[DFT (PBEsol)] In3AlPAs3 (Pmm2), at 4 GPa: volume per atom = 24.6 A^3/atom
[HSE06 hybrid DFT] BiNbO4 (C2/c), -2% biaxial strain in the (001) plane: lattice parameter a = 7.002 angstrom, unit-cell parameter b = 11.02 angstrom, lattice parameter c = 5.055 angstrom, ρ = 7.892 g/cm³, mean nearest-neighbour distance = 1.973 angstrom, smallest first-neighbour distance of bismuth = 2.333 angstrom [experimental value: unstrained BiNbO4 (phase not stated): density = 7.297 g/cm³ (from XRD lattice parameters)]
[HISS+SOC] Ba3NF3 (P21/m): calculated band gap = 2.63 eV
[SevenNet-l3i5 (machine-learned potential)] Hf4C2AsTe (P-6m2): arithmetic mean of the Voigt and Reuss shear moduli = 64.16 GPa, Hill-averaged Young's modulus = 170.6 GPa, elastic stiffness c11 = 252.6 GPa, elastic stiffness c12 = 118.1 GPa, elastic stiffness c13 = 129.7 GPa, elastic stiffness c33 = 238.9 GPa